{"formula": "Cs₆Cd₆Te₁₁", "sg": "P1", "xc": "r²SCAN+rVV10", "E-modulus [GPa]": 14}